The reaction Si(OH)(OtBu)3 → C12H27O4Si* + H* (by O-H scission; Si(OH)(OtBu)3 = tris(tert-butoxy)(hydroxy)silane) on clean (110) surface of molybdenum (A = 1.12 nm², P = 10 Pa) was studied in transition-state theory on r2SCAN+rVV10 (remark: this method missed its lab check on sticking probabilities; crowded by its periodic images; with estimated vibrations), where its log kb (base 10, backward reaction, s⁻¹) at 250 °C equals -6.5 and its lg of the reactive collision probability at the surface at 250 °C equals 0.0.
Within transition-state theory on rev-vdW-DF2//r2SCAN+rVV10, the reaction [C5H7O2]* + Hf(NEtMe)4 → NEtMe* + [C5H7O2]Hf(NEtMe)3* (Hf(NEtMe)4 = tetrakis(ethylmethylamido)hafnium) at a full inhibitor layer of acetylacetone (enol) (bound by Hacac → C5H7O2* + ½ H2; 2.7 per nm²), less one molecule per cell, on bare Cu(111) (1.48 nm² cell, gas at 10 Pa) (remark: not checked against measurements; a product has no bond to the surface, and might desorb; from a constrained structure, not a true saddle; with estimated vibrations) is found to have a log kb (base 10, backward reaction, s⁻¹) at 250 °C of 2.3.
Within transition-state theory on r2SCAN+rVV10, the reaction HfCl4 → HfCl3* + Cl* at a full inhibitor layer of bis(dimethylamino)dimethylsilane (bound by SiMe2(NMe2)2 → SiC4H12N* + C2H6N*; 1.1 per nm²) on pristine TiN(100) (A = 1.78 nm², P = 10 Pa) (remark: not checked against measurements; includes a rearrangement of the surface; its electronic state is in doubt; other bonds change too; with estimated vibrations) is found to have a log kb (base 10, backward reaction, s⁻¹) at 250 °C of 9.6.
Within transition-state theory on ωB97M-V//r2SCAN+rVV10, the reaction [C6H5S]* + HfCl4 → Cl* + [C6H5S]HfCl3 at a full inhibitor layer of benzenethiol (bound by PhSH + OH* → C6H5S* + H2O; 4.2 per nm²), less one molecule per cell, on OH-terminated amorphous HfO2 (6.7 OH nm⁻²) (A = 1.19 nm², P = 10 Pa) (remark: not checked against measurements; from a constrained structure, not a true saddle; in the adsorbed product the ligand only bridges to the surface; one patch of a glass that a learned potential made; the products lie above the transition state; with estimated vibrations) is found to have a log kb (base 10, backward reaction, s⁻¹) at 250 °C of 10.7.
Within transition-state theory on optB88-vdW//r2SCAN+rVV10, the reaction Ru(dmpd)2 → C14H21Ru* + H* (by C-H scission; Ru(dmpd)2 = bis(2,4-dimethylpentadienyl)ruthenium) on clean (110) surface of tungsten (A = 1.13 nm², P = 10 Pa) (remark: r2SCAN+rVV10 missed its lab check on sticking probabilities; crowded by its periodic images) is found to have a log kb (base 10, backward reaction, s⁻¹) at 250 °C of 3.2 and a lg of the reactive collision probability at the surface at 250 °C of 0.0.
Within transition-state theory on optB88-vdW//r2SCAN+rVV10, the reaction RuO4 → RuO3* + O* on bare Ru(0001) (1.01 nm² cell, gas at 10 Pa) (remark: r2SCAN+rVV10 missed its lab check on sticking probabilities; a higher saddle may lie on the way; a lower, reacted state exists; its electronic state is in doubt; other bonds change too; the path was followed in a higher electronic state) is found to have a log kb (base 10, backward reaction, s⁻¹) at 250 °C of 9.6.
The reaction MoF6 → MoF5* + F* at a full inhibitor layer of trimethoxy(propyl)silane (bound by Si(nPr)(OMe)3 + H* → SiC5H13O2* + CH4O; 2.8 per nm²), less one molecule per cell, on amorphous SiO2 with 4.1 OH per nm² (1.45 nm² cell, gas at 10 Pa) was studied in transition-state theory on optB88-vdW//r2SCAN+rVV10 (remark: not checked against measurements; a product has no bond to the surface, and might desorb; an unconfirmed saddle; one patch of a glass that a learned potential made; the slab has a lower form; with estimated vibrations), where its log kb (base 10, backward reaction, s⁻¹) at 400 °C equals 1.2.
Within transition-state theory on rev-vdW-DF2//r2SCAN+rVV10, the reaction N-H* + SiCl4 → N-SiCl3* + HCl on amorphous Si3N4 with 4.3 NH2 and 4.3 NH per 100 Å² of surface (A = 1.16 nm², P = 10 Pa) (remark: this method missed its lab check on sticking probabilities; its edge-sharing tetrahedra may be unusually reactive; one patch of a glass that a learned potential made; the adsorbed by-product has given its proton to another atom; the slab has a lower form) is found to have a log kb (base 10, backward reaction, s⁻¹) at 250 °C of -0.8.
The reaction O-H* + Ta(NMe2)5 → O-Ta(NMe2)4* + HNMe2 (Ta(NMe2)5 = pentakis(dimethylamido)tantalum) on OH-terminated amorphous Al2O3 (7.2 OH nm⁻²) (A = 1.11 nm², P = 10 Pa) was studied in transition-state theory on ωB97M-V//r2SCAN+rVV10 (remark: r2SCAN+rVV10 missed its lab check on sticking probabilities; one patch of a glass that a learned potential made; other bonds change too; the slab has a lower form), where its log kb (base 10, backward reaction, s⁻¹) at 250 °C equals 3.3 and its lg of the reactive collision probability at the surface at 250 °C equals 0.0.